Relaxed structures from a DFT study of Cd on Si's site at the 90° Shockley partial in Si (Fd-3m)

They can include metastable forms and reference structures, such as a clean host or a free molecule. Learned potentials proposed many of the starting structures, and made any amorphous part.

The defect in the dipole's cell (CdSi575), relaxed in r2SCAN:
576
Lattice="18.8602 -18.9094 0.0129 21.0645 18.9094 -0.0214 0 0 15.3992" pbc="T T T"
Si 19.641 -16.148 0.017
Si 21.829 -15.343 0.018
Si 15.068 -13.005 0.015
Si 21.74 -12.985 0.013
Si 17.29 -12.206 0.016
Si 23.925 -12.152 0.012
Si 10.547 -9.875 0.015
Si 17.262 -9.84 0.012
Si 23.905 -9.809 0.008
Si 19.488 -9.052 0.011
Si 19.521 -6.692 0.011
Si 26.14 -6.68 0
Si 8.261 -5.886 0.008
Si 15.069 -5.9 0.005
Si 21.749 -5.899 0.008
Si 28.353 -5.905 0.022
Si 28.404 -3.555 0.033
Si 34.834 -3.649 -0.001
Si 15.167 -3.533 0.004
Si 21.856 -3.541 0.008
Si 3.684 -2.755 0.017
Si 17.441 -2.76 0.005
Si 24.091 -2.747 0.001
Si 17.731 -0.41 0.012
Si 1.087 0.399 0.026
Si 19.968 0.397 -0.005
Si 20.254 2.746 0.006
Si 26.981 2.719 -0.006
Si 34.013 2.685 0.017
Si 7.338 2.795 0.001
Si 13.739 2.895 0.016
Si 29.303 3.411 0.05
Si 22.503 3.544 0.006
Si 36.221 3.539 0.007
Si 15.949 3.602 0.006
Si 29.354 5.815 0.018
Si 16.015 5.937 0.007
Si 22.614 5.902 0.004
Si 31.602 6.629 0
Si 18.225 6.707 0.001
Si 24.858 6.679 0.007
Si 24.892 9.046 0.002
Si 18.252 9.053 0.003
Si 13.856 9.815 0.025
Si 20.458 9.848 -0.003
Si 27.129 9.824 0.009
Si 20.428 12.203 -0.006
Si 27.106 12.201 -0.002
Si 16.036 12.927 -0.007
Si 22.635 12.996 -0.007
Si 22.542 15.354 -0.01
Si 18.124 16.128 -0.007
Si 3.351 -0.396 0.078
Si 7.628 0.431 0.07
Si 13.843 12.146 0.06
Si 30.625 -2.838 0.151
Si 13.34 0.613 0.262
Si 31.191 -0.631 0.84
Si 11.128 0.619 1.255
Si 33.405 -0.623 1.73
Si 11.719 -3.427 1.805
Si 10.573 2.871 1.759
Si 16.328 -16.149 1.941
Si 18.527 -15.345 1.944
Si 18.424 -12.988 1.938
Si 25.024 -12.954 1.922
Si 13.894 -12.261 1.938
Si 20.631 -12.196 1.936
Si 13.892 -9.868 1.929
Si 20.599 -9.839 1.933
Si 27.189 -9.812 1.906
Si 16.132 -9.066 1.939
Si 29.407 -9.087 1.924
Si 9.43 -9.046 1.941
Si 22.807 -9.037 1.934
Si 29.405 -6.767 1.93
Si 16.166 -6.689 1.941
Si 22.837 -6.688 1.933
Si 9.436 -6.64 1.928
Si 18.414 -5.909 1.938
Si 25.053 -5.903 1.926
Si 11.687 -5.827 1.868
Si 25.14 -3.551 1.93
Si 4.838 -3.533 1.946
Si 18.517 -3.546 1.941
Si 33.776 -2.921 1.944
Si 20.768 -2.752 1.932
Si 14.055 -2.703 1.908
Si 21.012 -0.398 1.929
Si 27.58 -0.422 1.907
Si 23.268 0.4 1.895
Si 37.719 0.401 1.909
Si 23.6 2.747 1.929
Si 4.075 2.764 1.933
Si 16.961 2.75 1.934
Si 32.729 3.372 1.931
Si 19.186 3.544 1.932
Si 25.889 3.512 1.938
Si 6.225 3.613 1.904
Si 12.707 3.732 1.92
Si 32.718 5.79 1.922
Si 19.295 5.899 1.927
Si 25.976 5.882 1.931
Si 12.732 6.04 1.928
Si 14.95 6.731 1.933
Si 21.518 6.698 1.926
Si 8.342 6.774 1.861
Si 28.266 9.026 1.934
Si 14.96 9.057 1.944
Si 21.557 9.057 1.924
Si 17.159 9.839 1.929
Si 23.781 9.848 1.923
Si 17.131 12.18 1.929
Si 23.759 12.213 1.921
Si 19.32 12.984 1.923
Si 25.982 13.01 1.922
Si 19.227 15.334 1.918
Si 21.409 16.143 1.916
Si 21.089 18.502 1.921
Si 31.602 -6.018 2.014
Si 27.356 -2.779 1.959
Si 7.06 -2.705 1.955
Si 14.52 -0.374 2.007
Si 4.48 0.417 2
Si 16.737 0.397 1.958
Si 30.373 2.641 2.032
Si 28.244 6.625 1.957
Si 31.593 -3.692 2.083
Si 6.792 -0.337 2.106
Si 29.769 0.347 2.372
Si 11.228 -0.341 3.462
Si 34.32 0.343 3.702
Si 9.464 3.687 3.695
Si 26.09 -9.064 3.839
Si 12.776 -9.035 3.846
Si 12.793 -6.635 3.824
Si 10.659 -2.649 3.753
Si 24.277 -0.4 3.835
Si 36.609 -0.418 3.794
Si 1.104 0.405 3.846
Si 26.498 0.372 3.802
Si 33.995 2.703 3.828
Si 13.68 2.784 3.827
Si 36.216 3.533 3.835
Si 22.62 5.911 3.849
Si 9.448 6.012 3.764
Si 24.864 6.697 3.848
Si 18.243 9.032 3.849
Si 24.906 9.069 3.847
Si 27.148 9.864 3.849
Si 20.423 12.191 3.847
Si 27.147 12.255 3.843
Si 22.628 12.986 3.845
Si 22.53 15.342 3.84
Si 18.127 16.14 3.841
Si 19.649 -16.145 3.869
Si 21.833 -15.34 3.87
Si 15.068 -13.011 3.858
Si 21.734 -12.989 3.862
Si 17.29 -12.213 3.861
Si 23.926 -12.19 3.857
Si 10.547 -9.874 3.861
Si 17.264 -9.848 3.859
Si 23.891 -9.847 3.856
Si 19.489 -9.059 3.858
Si 19.523 -6.7 3.857
Si 26.095 -6.737 3.85
Si 28.31 -6.035 3.852
Si 15.054 -5.872 3.864
Si 21.747 -5.903 3.857
Si 8.324 -5.804 3.862
Si 28.33 -3.728 3.863
Si 34.842 -3.629 3.889
Si 15.125 -3.495 3.87
Si 21.847 -3.548 3.854
Si 8.312 -3.388 3.853
Si 3.663 -2.765 3.863
Si 24.073 -2.756 3.852
Si 17.418 -2.746 3.868
Si 3.337 -0.405 3.869
Si 17.7 -0.395 3.925
Si 13.424 0.426 3.901
Si 19.961 0.399 3.879
Si 20.258 2.749 3.858
Si 26.974 2.702 3.885
Si 7.291 2.896 3.857
Si 15.899 3.546 3.855
Si 22.506 3.549 3.851
Si 29.351 5.824 3.913
Si 15.994 5.895 3.855
Si 31.606 6.63 3.853
Si 18.208 6.683 3.852
Si 11.641 6.776 3.85
Si 11.64 9.096 3.856
Si 13.861 9.809 3.871
Si 20.45 9.836 3.85
Si 13.853 12.131 3.9
Si 16.034 12.941 3.864
Si 30.467 -2.871 4.013
Si 29.315 3.426 3.975
Si 7.7 0.605 4.123
Si 29.884 -0.627 4.547
Si 9.903 0.609 5.124
Si 27.674 -0.613 5.55
Si 10.441 2.854 5.628
Si 11.709 -3.436 5.739
Si 33.445 -0.436 5.7
Si 37.716 0.397 5.718
Si 8.355 6.752 5.714
Si 21.115 18.51 5.75
Si 16.303 -16.156 5.788
Si 18.51 -15.356 5.793
Si 18.414 -12.997 5.79
Si 25.021 -12.941 5.797
Si 13.941 -12.209 5.782
Si 20.622 -12.206 5.789
Si 20.588 -9.851 5.787
Si 13.916 -9.833 5.77
Si 27.195 -9.824 5.76
Si 22.796 -9.057 5.781
Si 29.401 -9.062 5.792
Si 9.429 -9.048 5.787
Si 16.151 -9.049 5.782
Si 16.182 -6.682 5.779
Si 22.818 -6.711 5.783
Si 29.401 -6.741 5.799
Si 9.435 -6.647 5.784
Si 31.611 -6.013 5.828
Si 18.426 -5.907 5.782
Si 25.028 -5.94 5.777
Si 11.681 -5.833 5.763
Si 4.822 -3.551 5.781
Si 25.086 -3.606 5.781
Si 18.531 -3.548 5.781
Si 27.296 -2.899 5.77
Si 20.779 -2.751 5.782
Si 33.716 -2.802 5.777
Si 7.03 -2.708 5.771
Si 14.016 -2.697 5.819
Si 21.037 -0.4 5.788
Si 4.315 0.409 5.824
Si 23.266 0.41 5.768
Si 16.947 2.746 5.787
Si 4.077 2.774 5.784
Si 23.586 2.758 5.78
Si 19.18 3.538 5.78
Si 25.86 3.537 5.782
Si 32.86 3.505 5.783
Si 6.234 3.633 5.801
Si 12.653 3.587 5.755
Si 12.7 5.933 5.763
Si 19.292 5.896 5.778
Si 25.964 5.902 5.778
Si 32.785 5.878 5.772
Si 14.918 6.682 5.778
Si 21.518 6.691 5.776
Si 28.218 6.678 5.799
Si 14.946 9.017 5.786
Si 21.556 9.05 5.774
Si 28.254 9.059 5.78
Si 17.151 9.806 5.775
Si 23.78 9.839 5.774
Si 17.136 12.146 5.772
Si 23.754 12.203 5.769
Si 19.317 12.983 5.769
Si 25.975 12.994 5.769
Si 19.235 15.34 5.764
Si 21.418 16.147 5.767
Si 31.59 -3.692 5.874
Si 6.524 -0.373 5.884
Si 14.254 -0.334 5.949
Si 16.574 0.405 5.851
Si 30.636 2.677 5.873
Si 31.264 0.368 6.114
Si 9.811 -0.372 7.309
Si 26.707 0.345 7.531
Si 10.409 -2.681 7.596
Si 24.406 -0.401 7.63
Si 34.513 0.359 7.611
Si 9.462 3.68 7.587
Si 9.439 6.003 7.642
Si 19.64 -16.149 7.721
Si 21.827 -15.346 7.721
Si 15.071 -13 7.714
Si 21.738 -12.988 7.715
Si 17.292 -12.203 7.717
Si 23.922 -12.157 7.713
Si 10.549 -9.867 7.714
Si 17.263 -9.838 7.713
Si 23.9 -9.815 7.709
Si 12.785 -9.054 7.696
Si 19.489 -9.051 7.713
Si 26.107 -9.033 7.686
Si 12.815 -6.669 7.674
Si 19.522 -6.691 7.713
Si 26.131 -6.693 7.701
Si 8.262 -5.885 7.709
Si 15.071 -5.898 7.706
Si 21.75 -5.899 7.711
Si 28.344 -5.929 7.72
Si 28.39 -3.586 7.726
Si 34.832 -3.639 7.671
Si 8.187 -3.511 7.699
Si 15.167 -3.531 7.705
Si 21.854 -3.54 7.712
Si 3.685 -2.756 7.721
Si 17.442 -2.759 7.707
Si 24.088 -2.747 7.704
Si 17.73 -0.409 7.715
Si 36.726 -0.415 7.665
Si 1.083 0.398 7.739
Si 19.966 0.397 7.699
Si 20.253 2.746 7.707
Si 27.011 2.702 7.662
Si 34.016 2.698 7.71
Si 7.337 2.794 7.702
Si 13.738 2.895 7.717
Si 22.502 3.545 7.708
Si 29.323 3.454 7.713
Si 36.225 3.544 7.704
Si 15.948 3.603 7.708
Si 29.354 5.844 7.701
Si 16.014 5.937 7.709
Si 22.614 5.903 7.704
Si 31.607 6.642 7.694
Si 11.643 6.747 7.684
Si 18.225 6.707 7.704
Si 24.857 6.682 7.707
Si 24.892 9.048 7.703
Si 11.643 9.072 7.692
Si 18.252 9.051 7.705
Si 13.861 9.799 7.708
Si 20.458 9.849 7.699
Si 27.128 9.827 7.713
Si 13.85 12.123 7.724
Si 20.428 12.204 7.696
Si 27.105 12.203 7.701
Si 16.034 12.934 7.681
Si 22.635 12.997 7.696
Si 22.543 15.355 7.695
Si 18.123 16.131 7.681
Si 30.609 -2.874 7.827
Si 3.349 -0.397 7.786
Si 7.627 0.43 7.771
Si 13.34 0.613 7.964
Si 31.138 -0.619 8.262
Si 11.128 0.619 8.956
Si 33.313 -0.619 9.359
Si 11.719 -3.427 9.506
Si 10.573 2.871 9.46
Si 16.318 -16.151 9.644
Si 18.52 -15.346 9.646
Si 18.421 -12.989 9.64
Si 25.024 -12.952 9.624
Si 13.893 -12.26 9.636
Si 20.629 -12.195 9.638
Si 13.892 -9.867 9.629
Si 20.601 -9.839 9.635
Si 27.189 -9.81 9.608
Si 16.132 -9.065 9.639
Si 29.403 -9.079 9.63
Si 9.431 -9.049 9.642
Si 22.81 -9.035 9.635
Si 29.404 -6.753 9.639
Si 16.168 -6.688 9.642
Si 22.842 -6.684 9.635
Si 9.436 -6.642 9.63
Si 18.415 -5.908 9.639
Si 25.058 -5.895 9.627
Si 11.687 -5.828 9.569
Si 4.838 -3.535 9.649
Si 18.52 -3.544 9.643
Si 25.155 -3.544 9.631
Si 33.774 -2.903 9.607
Si 20.772 -2.751 9.635
Si 27.372 -2.76 9.648
Si 14.055 -2.703 9.609
Si 21.036 -0.399 9.618
Si 27.564 -0.403 9.552
Si 23.305 0.393 9.57
Si 37.693 0.396 9.625
Si 23.614 2.741 9.619
Si 4.076 2.764 9.635
Si 16.962 2.752 9.637
Si 32.724 3.378 9.618
Si 19.188 3.544 9.634
Si 25.907 3.495 9.615
Si 6.226 3.614 9.606
Si 12.707 3.733 9.622
Si 32.717 5.794 9.616
Si 19.296 5.898 9.629
Si 25.983 5.869 9.619
Si 12.732 6.041 9.63
Si 14.949 6.736 9.634
Si 21.519 6.697 9.628
Si 8.342 6.776 9.563
Si 28.267 9.021 9.636
Si 14.958 9.063 9.642
Si 21.557 9.056 9.626
Si 17.157 9.844 9.627
Si 23.781 9.847 9.625
Si 17.124 12.186 9.623
Si 23.759 12.211 9.623
Si 19.315 12.987 9.621
Si 25.982 13.008 9.626
Si 19.217 15.338 9.613
Si 21.401 16.145 9.617
Si 21.072 18.502 9.633
Si 31.622 -6.069 9.678
Si 31.629 -3.761 9.717
Si 7.06 -2.705 9.657
Si 14.522 -0.374 9.709
Si 4.481 0.417 9.703
Si 16.739 0.399 9.662
Si 30.372 2.658 9.676
Si 28.249 6.619 9.654
Si 6.793 -0.338 9.808
Si 29.755 0.367 9.788
Si 11.229 -0.341 11.162
Si 34.203 0.313 11.395
Si 9.466 3.689 11.396
Si 12.774 -9.04 11.546
Si 26.108 -9.035 11.539
Si 12.792 -6.638 11.525
Si 10.659 -2.65 11.453
Si 24.303 -0.398 11.525
Si 36.538 -0.425 11.496
Si 1.101 0.407 11.548
Si 26.53 0.37 11.506
Si 33.965 2.685 11.526
Si 13.681 2.784 11.527
Si 22.517 3.541 11.545
Si 36.195 3.519 11.537
Si 22.626 5.904 11.547
Si 9.449 6.015 11.464
Si 24.873 6.685 11.542
Si 18.24 9.035 11.548
Si 24.91 9.06 11.544
Si 20.447 9.837 11.55
Si 20.418 12.192 11.546
Si 27.149 12.248 11.545
Si 22.624 12.986 11.545
Si 22.523 15.342 11.54
Si 18.112 16.142 11.537
Si 19.649 -16.142 11.57
Si 21.835 -15.335 11.57
Si 15.056 -13.022 11.557
Si 21.74 -12.982 11.562
Si 17.282 -12.219 11.562
Si 23.933 -12.177 11.558
Si 10.547 -9.883 11.562
Si 17.261 -9.853 11.559
Si 23.905 -9.828 11.556
Si 19.488 -9.061 11.559
Si 19.525 -6.701 11.558
Si 26.126 -6.696 11.552
Si 28.341 -5.95 11.56
Si 15.053 -5.874 11.564
Si 21.75 -5.9 11.558
Si 8.324 -5.807 11.563
Si 28.416 -3.611 11.567
Si 34.824 -3.618 11.572
Si 15.126 -3.496 11.57
Si 21.859 -3.546 11.555
Si 8.312 -3.391 11.554
Si 30.637 -2.933 11.642
Si 3.659 -2.765 11.564
Si 24.088 -2.75 11.553
Si 17.419 -2.746 11.567
Si 3.334 -0.404 11.57
Si 17.713 -0.396 11.622
Si 13.425 0.426 11.601
Si 19.982 0.395 11.573
Si 20.266 2.746 11.555
Si 26.977 2.699 11.572
Si 7.293 2.898 11.557
Si 15.898 3.551 11.557
Si 29.356 5.794 11.608
Si 15.992 5.902 11.558
Si 31.603 6.618 11.552
Si 18.207 6.685 11.552
Si 11.641 6.78 11.551
Si 11.64 9.102 11.558
Si 13.861 9.814 11.575
Si 27.151 9.855 11.552
Si 13.849 12.137 11.602
Si 16.028 12.95 11.558
Si 29.318 3.382 11.654
Si 7.703 0.607 11.823
Cd 29.966 -0.501 12.138
Si 9.905 0.61 12.824
Si 10.443 2.855 13.327
Si 11.709 -3.438 13.438
Si 27.63 -0.472 13.379
Si 33.361 -0.475 13.437
Si 37.689 0.39 13.406
Si 8.357 6.76 13.413
Si 21.099 18.51 13.443
Si 16.294 -16.16 13.486
Si 18.504 -15.357 13.491
Si 18.413 -12.998 13.489
Si 25.025 -12.935 13.495
Si 13.926 -12.229 13.484
Si 20.623 -12.203 13.488
Si 13.907 -9.847 13.47
Si 20.594 -9.846 13.486
Si 27.199 -9.814 13.459
Si 9.429 -9.056 13.487
Si 16.144 -9.058 13.481
Si 22.803 -9.045 13.48
Si 29.402 -9.045 13.489
Si 9.434 -6.652 13.484
Si 16.178 -6.688 13.478
Si 22.833 -6.696 13.483
Si 29.407 -6.716 13.498
Si 31.622 -6.012 13.549
Si 18.424 -5.91 13.481
Si 25.046 -5.909 13.477
Si 11.68 -5.837 13.462
Si 4.822 -3.552 13.478
Si 18.532 -3.55 13.479
Si 25.136 -3.569 13.479
Si 20.783 -2.752 13.479
Si 27.346 -2.789 13.483
Si 33.737 -2.821 13.499
Si 7.029 -2.708 13.469
Si 14.016 -2.698 13.518
Si 21.054 -0.401 13.488
Si 4.32 0.412 13.519
Si 16.58 0.404 13.545
Si 23.291 0.405 13.47
Si 16.95 2.746 13.484
Si 4.08 2.777 13.482
Si 23.591 2.753 13.48
Si 19.184 3.537 13.476
Si 25.865 3.53 13.478
Si 32.837 3.461 13.491
Si 6.236 3.637 13.5
Si 12.655 3.587 13.453
Si 32.765 5.85 13.476
Si 12.701 5.933 13.461
Si 19.294 5.895 13.476
Si 25.967 5.893 13.478
Si 28.227 6.65 13.501
Si 14.916 6.692 13.482
Si 21.521 6.688 13.472
Si 14.941 9.031 13.496
Si 21.556 9.048 13.472
Si 28.259 9.039 13.483
Si 17.149 9.812 13.474
Si 23.781 9.834 13.47
Si 17.128 12.152 13.47
Si 23.754 12.199 13.466
Si 19.312 12.984 13.469
Si 25.975 12.992 13.468
Si 19.222 15.341 13.462
Si 21.408 16.147 13.465
Si 31.608 -3.686 13.592
Si 6.527 -0.373 13.581
Si 14.258 -0.335 13.646
Si 30.594 2.62 13.59
Si 31.233 0.342 14.127
Si 9.811 -0.373 15.008
Si 10.409 -2.682 15.295
Si 34.501 0.348 15.31
Si 26.655 0.377 15.325
Si 9.462 3.682 15.286
Si 9.44 6.005 15.339
Si 12.782 -9.061 15.396
Si 26.112 -9.022 15.384
Si 12.813 -6.673 15.374
Si 8.187 -3.511 15.396
Si 24.379 -0.398 15.378
Si 36.723 -0.422 15.363
Si 11.644 6.749 15.379
Si 11.644 9.073 15.386
